rev-vdW-DF2 run on Al(CH₃)₃ on O-precovered Ru(0001) (9.8 O/nm²), 1.02 nm² cell (remark: an adsorbed state may be short-lived) finished: shortest Al-Ru distance (adsorbate Al, surface Ru) = 2.56 Å, shortest C-Ru distance (adsorbate C, surface Ru) = 2.30 Å, r_max(Al–C), adsorbate-internal bonds = 2.13 Å
rev-vdW-DF2 run on Al(N(CH₃)₂)F₂* on Al/Ru-terminated RuAl(110) finished: shortest Al-Ru distance (adsorbate Al, surface Ru) = 2.55 Å, shortest bond from adsorbate Al to surface Al = 2.76 Å, shortest N-Ru distance (adsorbate N, surface Ru) = 2.22 Å, shortest F-Al distance (adsorbate F, surface Al) = 1.98 Å, d_Al–N of the adsorbed species = 1.91 Å, d_C–N of the adsorbed species = 1.48 Å